Computed values

compound  symmetry  system  theory  remark  result
Ir(111) surface with a 1/4 ML (2×2) oxygen overlayer in fcc hollow sites  -  C atom (in C5H4N; bonded to H and 2 C; one of 3 alike) of reacted pyridine (split into C5H4N (on Ir and O) and H (on Ir)), adsorption density 0.98 nm⁻²  RPBE ΔSCF on r2SCAN+rVV10 geometries  not checked against measurements; other products may be lower  core-level C 1s binding-energy shift (relative to C bonded to H and 2 C in gaseous pyridine, a mean over 3 such atoms, after adding the adsorbate-free surface's work function) -1.32 eV
α-cristobalite SiO2(101) with 4.9 single silanols per nm²  -  band of the Si-O stretch of OH bonded to Si (the lower in wavenumber of 2 such; one mode per cell) at the reacting site after the step O-H* + SiMe2(NMe2)2 → O-SiMe(NMe2)2* + CH4, 1.6 nm² cell  DFT (PBEsol)  the product may have lower forms  mean length of the stretching bonds 1.642 Å
HfO2  Pca21  F on O's site next to Si on Hf's site, charge 0, spin 1/2, on the O site with 3 Hf at a mean 2.10 Å, about C1 symmetry, nucleus: O with 3 Hf at 2.09 to 2.16 Å, 2.51 Å from the atom with the most spin  DD-PBE0 on HSE06 geometries  this charge is never the stable one; the electron may be partly the host's own  isotropic ¹⁷O hyperfine coupling a -35.8 MHz; axial ¹⁷O hyperfine coupling b (A∥ = a + 2b) -5.07 MHz; quadrupole coupling eQVzz/h of ¹⁷O 1.48 MHz; net spin on the atom (in its Voronoi cell) 0.046 electrons
F/AlN(0001) at θ = 0.75 F per surface Al  -  C atom (in C2H6Ga; bonded to 3 H and Ga, and to Al of the surface) of reacted GaMe3 (split into C2H6Ga (on Al and F) and CH3 (on Al)), adsorption density 1.00 nm⁻²  HSE06 ΔSCF on r2SCAN+rVV10 geometries  its lab check passed, but had no case like this; the slab has an unscreened polarization field; the slab's own field lowers the top's lines by roughly 0.55 eV against the substrate's; other products may be lower  core-level C 1s binding energy (from the vacuum level of the adsorbate-free surface, calibrated to one measured line) 290.54 eV
amorphous In-Ga-Zn oxide (In:Ga:Zn = 1:3:6)  -  O atom (neighbours Ga at 1.84 Å (which has 4 O), Zn at 1.87 Å (4 O), Ga at 1.95 Å (3 O); 3.39 Å from the defect) at an O vacancy holding one H (charge -1; as H on metal; the missing O was bonded to 1 Ga and 3 Zn; nearest metals Zn at 1.9 Å, Zn at 2.0 Å, Ga at 2.1 Å, Zn at 2.7 Å and Ga at 2.8 Å)  r2SCAN meta-GGA  not checked against measurements; a learned potential made the glass; metals trap two of the electrons, and in HSE06 such forms are almost never as stable as charge +1; without the cell's charged background, about 0.2 eV higher per unit of positive charge; with the core hole its sign may differ  initial-state O 1s binding-energy shift (relative to its element's mean in the defect-free film) -0.14 eV; initial-state O 1s binding-energy shift (relative to the same atom without the defect) -0.59 eV
IrO2  P42/mnm  S migration by the interstitial mechanism, at rest S takes a site of O and pushes that atom out, in the slowest direction, within the (001) plane  r2SCAN+rVV10 + harmonic transition-state theory on rescaled r2SCAN geometries and vibrations  not checked against measurements; most of the impurity would be trapped at vacancies, so a measured diffusivity would be lower  log10 of the diffusivity in m²/s (100 °C) -36.9; log10 of the diffusivity in m²/s (400 °C) -23.0; log10 of the diffusivity in m²/s (800 °C) -16.6; activation energy of diffusion (Arrhenius slope at 400 °C) 2.30 eV; log10 of the diffusion prefactor D0 in m²/s (400 °C) -5.8
amorphous indium zinc oxide with an atomic In:Zn ratio of 1:1  -  O atom (bonded to 3 In and 1 Zn; 3.99 Å from the defect) at interstitial H (charge +1; as a hydroxyl; nearest metals Zn at 2.5 Å, In at 2.6 Å, In at 2.6 Å, In at 2.7 Å and In at 3.1 Å)  HSE06 on r2SCAN geometries  such values missed their lab check; a learned potential made the glass; includes a lasting rearrangement of the glass  quadrupole coupling C_Q of ¹⁷O 2.30 MHz
defect complex of an oxygen vacancy and an added nitrogen atom near the a-Al2O3/a-In3GaZn2O8 heterointerface  -  z = 2.6 Å into amorphous In3GaZn2O8, with z = 0 at interface 1  r2SCAN meta-GGA  one site in one model; shallow levels aren't counted; the defect moves or rebonds away from this site; includes a wider rearrangement of the stack; a more oxidized form may be more stable  stable charge with the Fermi level at the VBM of amorphous In3GaZn2O8 5 e
cubic Sc2O3  Ia-3  complex of fluorine substituting for oxygen and zirconium substituting for scandium (F_O–Zr_Sc), ground-state structure at each charge state q  DD-r2SCAN  not checked against measurements  relaxation volume (charge -1, Fermi level at the valence band top) 9.6 Å³; relaxation volume (charge -1, Fermi level at the conduction band bottom) 8.3 Å³
thermal ALD of tungsten films on W(110) from W(CO)6, with HCOOH as the second reactant  -  doses: 10 Pa for 2 s then 100 Pa for 10 s, with 5 s purges  a mean-field microkinetic model on optB88-vdW//rev-vdW-DF2 (worse than guessing on published processes)  this model missed its lab check; the model has no sink for the precursor's carbon, so any that stays limits growth; saturation is unsure, as dense layers rebuild the surface; no growth of W, with solid W17O47 favoured; that may be false, as this functional puts deposition too far uphill  net W growth per cycle (100 °C) 0.00 atoms/nm²; net W growth per cycle (200 °C) 0.00 atoms/nm²
MoP  P-6m2  zinc substituting for molybdenum (Zn_Mo)  RPBE on r2SCAN geometries  not checked against measurements  solution energy (against bulk Zn and bulk Mo) 2.73 eV
monoclinic ZrO2  P21/c  cobalt substituting for zirconium (Co_Zr), charge 0, spin 5/2, about C1 symmetry, nucleus: O with 1 Co at 2.07 Å and 3 Zr at 2.16 to 2.28 Å, 2.07 Å from the atom with the most spin  HSE06 hybrid DFT  -  net p spin on the atom (in its PAW sphere) 0.099 electrons
amorphous indium gallium zinc oxide with an atomic ratio of In:Ga:Zn = 1:1:4  -  nearest metal to an H on metal at an O vacancy holding two H (charge 0)  LAK ΔSCF on r2SCAN geometries  not checked against measurements; a learned potential made the glass; some sites include a lasting rearrangement of the glass  core-level Ga 2p binding-energy shift (relative to its element's mean in the defect-free film, mean over 4 sites where that is Ga) 0.18 eV; core-level Ga 2p binding-energy shift (relative to its element's mean in the defect-free film, lowest of 4 sites where that is Ga) -0.15 eV; core-level Ga 2p binding-energy shift (relative to its element's mean in the defect-free film, highest of 4 sites where that is Ga) 0.43 eV; scatter (1σ) of the core-level Ga 2p binding-energy shift (over 4 sites where that is Ga) 0.26 eV; core-level Zn 2p binding-energy shift (relative to its element's mean in the defect-free film, mean over 7 sites where that is Zn) 0.22 eV; core-level Zn 2p binding-energy shift (relative to its element's mean in the defect-free film, lowest of 7 sites where that is Zn) -0.22 eV
rock-salt PbSe  Fm-3m  interstitial Cr  r2SCAN+rVV10  -  Bader charge of the Cr atom (defect charge +2) 1.00 e; Bader charge of the Cr atom (defect charge +1) 0.85 e
rutile MgF2  -  iron at an interstitial site (Fe_i), chemical potentials referenced to the elemental phases  HSE06 hybrid DFT  a lower state may be missing; the guest may have taken a host atom's site; a hybrid suits this metal reservoir poorly; not checked against measurements  formation energy with Fermi level at valence band top (charge -1) 15.13 eV
rutile GeO2 (P42/mnm) with Ta on 4.17% of the Ge sites (1.5×10²¹ cm⁻³)  -  periodic array of neutral dopants, at the undoped r2SCAN lattice, no spin-orbit coupling  TASK on r2SCAN geometries  the same calculation in HSE06 missed its lab check; other states lie between the host-like edges  calculated change in the band gap on doping (between the host-like band edges) 0.216 eV